Simulation summary

Al4SeS3Cl4 in P3m1 was studied in rVV10, where its polycrystalline shear modulus in the Voigt-Reuss-Hill approximation equals 14.13 GPa, its Young's modulus (Voigt–Reuss–Hill average) equals 36.35 GPa, its second-order elastic constant C11 equals 84.01 GPa, its second-order elastic constant C12 equals 26.24 GPa, its second-order elastic constant C13 equals 7.78 GPa and its second-order elastic constant C33 equals 34.38 GPa.
Within PET-MAD-S 1.6 (machine-learned potential), SrLaCu2Sb2 in P-3m1 is found to have a polycrystalline shear modulus in the Voigt-Reuss-Hill approximation of 35.52 GPa, a Young's modulus (Voigt–Reuss–Hill average) of 88.53 GPa, a second-order elastic constant C11 of 121.6 GPa, a second-order elastic constant C12 of 43.39 GPa, a second-order elastic constant C13 of 34.75 GPa and a second-order elastic constant C33 of 73.21 GPa.
Within MACE-MPA-0 (machine-learned potential), Fe3Al2Pb in P-6m2 is found to have a polycrystalline shear modulus in the Voigt-Reuss-Hill approximation of 49.74 GPa, a Young's modulus (Voigt–Reuss–Hill average) of 127.1 GPa, a second-order elastic constant C11 of 198.0 GPa, a second-order elastic constant C12 of 102.9 GPa, a second-order elastic constant C13 of 30.88 GPa and a second-order elastic constant C33 of 157.8 GPa.
Mg3VO4 in P2/c was studied in PBEsol, where its polycrystalline shear modulus in the Voigt-Reuss-Hill approximation equals 109.0 GPa, its Young's modulus (Voigt–Reuss–Hill average) equals 268.6 GPa, its maximum local spin moment equals 2.012 μ_B, its Voigt-Reuss-Hill Poisson ratio ν_VRH equals 0.232 and its longitudinal wave speed cL in a polycrystal equals 8.650 km/s.
InGa3P2Sb2 in P-4m2 was studied in PET-MAD-S 1.6 (machine-learned potential), where its polycrystalline shear modulus in the Voigt-Reuss-Hill approximation equals 34.17 GPa, its Young's modulus (Voigt–Reuss–Hill average) equals 85.80 GPa, its second-order elastic constant C11 equals 108.7 GPa, its second-order elastic constant C12 equals 22.60 GPa, its second-order elastic constant C13 equals 43.49 GPa and its second-order elastic constant C33 equals 89.94 GPa.
Within LDA, GeSb4Se7 in P-3m1 is found to have a polycrystalline shear modulus in the Voigt-Reuss-Hill approximation of 33.64 GPa, a Young's modulus (Voigt–Reuss–Hill average) of 82.86 GPa, a second-order elastic constant C11 of 109.9 GPa, a second-order elastic constant C12 of 28.17 GPa, a second-order elastic constant C13 of 32.77 GPa and a second-order elastic constant C33 of 66.40 GPa.
Ta2MoZn in P4/mmm was studied in PET-MAD-S 1.6 (machine-learned potential), where its polycrystalline shear modulus in the Voigt-Reuss-Hill approximation equals 70.96 GPa, its Young's modulus (Voigt–Reuss–Hill average) equals 188.1 GPa, its second-order elastic constant C11 equals 248.8 GPa, its second-order elastic constant C12 equals 146.7 GPa, its second-order elastic constant C13 equals 142.4 GPa and its second-order elastic constant C33 equals 257.2 GPa.
KGaSiSeS3 in P1 was studied in PBEsol, where its polycrystalline shear modulus in the Voigt-Reuss-Hill approximation equals 8.91 GPa, its Young's modulus (Voigt–Reuss–Hill average) equals 23.76 GPa, its Voigt-Reuss-Hill Poisson ratio ν_VRH equals 0.334, its longitudinal wave speed cL in a polycrystal equals 3.585 km/s and its vt (polycrystal) equals 1.790 km/s.
Ba2HfTiRh2Sb4 in C222 was studied in PET-OMAD-S (machine-learned potential), where its polycrystalline shear modulus in the Voigt-Reuss-Hill approximation equals 16.63 GPa, its Young's modulus (Voigt–Reuss–Hill average) equals 45.70 GPa, its Voigt-Reuss-Hill Poisson ratio ν_VRH equals 0.374, its longitudinal wave speed cL in a polycrystal equals 3.270 km/s, its vt (polycrystal) equals 1.466 km/s and its elastic-constant Debye temperature TD equals 167.0 K.
Cu2HgPbSe2Te2 in Fmm2 was studied in PET-OMAD-S (machine-learned potential), where its polycrystalline shear modulus in the Voigt-Reuss-Hill approximation equals 13.80 GPa, its Young's modulus (Voigt–Reuss–Hill average) equals 37.91 GPa, its Voigt-Reuss-Hill Poisson ratio ν_VRH equals 0.373, its longitudinal wave speed cL in a polycrystal equals 3.095 km/s, its vt (polycrystal) equals 1.391 km/s and its elastic-constant Debye temperature TD equals 154.6 K.
GaAl2P2As in I-4m2 was studied in GFN1-xTB (tight binding), where its polycrystalline shear modulus in the Voigt-Reuss-Hill approximation equals 34.95 GPa, its Young's modulus (Voigt–Reuss–Hill average) equals 89.57 GPa, its second-order elastic constant C11 equals 122.8 GPa, its second-order elastic constant C12 equals 29.81 GPa, its second-order elastic constant C13 equals 52.72 GPa and its second-order elastic constant C33 equals 98.48 GPa.
Al5As4Sb in I-4m2 was studied in PET-OMat-S+D3(BJ) (machine-learned potential), where its polycrystalline shear modulus in the Voigt-Reuss-Hill approximation equals 36.53 GPa, its Young's modulus (Voigt–Reuss–Hill average) equals 93.05 GPa, its second-order elastic constant C11 equals 124.7 GPa, its second-order elastic constant C12 equals 28.54 GPa, its second-order elastic constant C13 equals 52.49 GPa and its second-order elastic constant C33 equals 100.5 GPa.
Zn5SeTe4 in R3m was studied in PET-OMat-S (machine-learned potential), where its polycrystalline shear modulus in the Voigt-Reuss-Hill approximation equals 20.91 GPa, its Young's modulus (Voigt–Reuss–Hill average) equals 54.28 GPa, its second-order elastic constant C11 equals 78.30 GPa, its second-order elastic constant C12 equals 32.07 GPa, its second-order elastic constant C13 equals 24.19 GPa and its second-order elastic constant C33 equals 85.01 GPa.
Ga3Al3P2Bi4 in P3m1 was studied in PBEsol, where its polycrystalline shear modulus in the Voigt-Reuss-Hill approximation equals 22.20 GPa, its Young's modulus (Voigt–Reuss–Hill average) equals 57.99 GPa, its second-order elastic constant C11 equals 77.67 GPa, its second-order elastic constant C12 equals 38.77 GPa, its second-order elastic constant C13 equals 28.19 GPa and its second-order elastic constant C33 equals 104.4 GPa.
Within HSE06, B4N2AsP in Pm is found to have a polycrystalline shear modulus in the Voigt-Reuss-Hill approximation of 194.3 GPa, a Young's modulus (Voigt–Reuss–Hill average) of 452.5 GPa, a highest zone-center phonon frequency of the computed cell of 1045 cm-1, a Voigt-Reuss-Hill Poisson ratio ν_VRH of 0.164, a Vickers hardness (empirical model) of 29.34 GPa and a longitudinal wave speed cL in a polycrystal of 10.86 km/s.
Within PET-OMAD-S (machine-learned potential), Cd3Cu in P4/mmm is found to have a polycrystalline shear modulus in the Voigt-Reuss-Hill approximation of 24.38 GPa, a Young's modulus (Voigt–Reuss–Hill average) of 65.95 GPa, a second-order elastic constant C11 of 112.2 GPa, a second-order elastic constant C12 of 80.75 GPa, a second-order elastic constant C13 of 46.56 GPa and a second-order elastic constant C33 of 105.7 GPa.
Within PET-MAD-S 1.6 (machine-learned potential), BeHg3S4 in P-43m is found to have a polycrystalline shear modulus in the Voigt-Reuss-Hill approximation of 23.24 GPa, a Young's modulus (Voigt–Reuss–Hill average) of 62.19 GPa, a second-order elastic constant C11 of 83.35 GPa, a second-order elastic constant C12 of 54.42 GPa, a second-order elastic constant C44 of 31.93 GPa and a Voigt-Reuss-Hill Poisson ratio ν_VRH of 0.338.
Be2MgCdSe4 in I-4 was studied in PBEsol, where its polycrystalline shear modulus in the Voigt-Reuss-Hill approximation equals 28.07 GPa, its Young's modulus (Voigt–Reuss–Hill average) equals 73.26 GPa, its second-order elastic constant C11 equals 94.41 GPa, its second-order elastic constant C12 equals 50.78 GPa and its second-order elastic constant C13 equals 50.45 GPa.
Within PET-MAD-S 1.6 (machine-learned potential), MgAg2SiS4 in I-4 is found to have a polycrystalline shear modulus in the Voigt-Reuss-Hill approximation of 15.00 GPa, a Young's modulus (Voigt–Reuss–Hill average) of 41.44 GPa, a second-order elastic constant C11 of 72.69 GPa, a second-order elastic constant C12 of 53.26 GPa, a second-order elastic constant C13 of 51.42 GPa and a second-order elastic constant C33 of 68.52 GPa.
Within PET-OMAD-S (machine-learned potential), MgCu2Se2 in R-3m is found to have a polycrystalline shear modulus in the Voigt-Reuss-Hill approximation of 29.27 GPa, a Young's modulus (Voigt–Reuss–Hill average) of 77.35 GPa, a second-order elastic constant C11 of 110.6 GPa, a second-order elastic constant C12 of 49.67 GPa, a second-order elastic constant C13 of 43.27 GPa and a second-order elastic constant C33 of 161.4 GPa.
Within PET-OMat-S (machine-learned potential), ZrTi2Ru in P4/mmm is found to have a polycrystalline shear modulus in the Voigt-Reuss-Hill approximation of 58.73 GPa, a Young's modulus (Voigt–Reuss–Hill average) of 153.2 GPa, a second-order elastic constant C11 of 242.6 GPa, a second-order elastic constant C12 of 89.28 GPa, a second-order elastic constant C13 of 85.55 GPa and a second-order elastic constant C33 of 182.9 GPa.
Ba2MgF6 in I4/mmm was studied in PBEsol, where its polycrystalline shear modulus in the Voigt-Reuss-Hill approximation equals 34.16 GPa, its Young's modulus (Voigt–Reuss–Hill average) equals 87.19 GPa, its second-order elastic constant C11 equals 131.2 GPa, its second-order elastic constant C12 equals 33.29 GPa and its second-order elastic constant C13 equals 44.38 GPa.
TiWB in Cmcm was studied in PET-MAD-S 1.6 (machine-learned potential), where its polycrystalline shear modulus in the Voigt-Reuss-Hill approximation equals 136.0 GPa, its Young's modulus (Voigt–Reuss–Hill average) equals 333.3 GPa, its Voigt-Reuss-Hill Poisson ratio ν_VRH equals 0.226, its longitudinal wave speed cL in a polycrystal equals 5.932 km/s, its vt (polycrystal) equals 3.531 km/s and its elastic-constant Debye temperature TD equals 504.1 K.
NaAlSnS4 in I-4 was studied in SevenNet-l3i5 (machine-learned potential), where its polycrystalline shear modulus in the Voigt-Reuss-Hill approximation equals 10.36 GPa, its Young's modulus (Voigt–Reuss–Hill average) equals 26.91 GPa, its second-order elastic constant C11 equals 40.66 GPa, its second-order elastic constant C12 equals 13.22 GPa, its second-order elastic constant C13 equals 17.85 GPa and its second-order elastic constant C33 equals 24.96 GPa.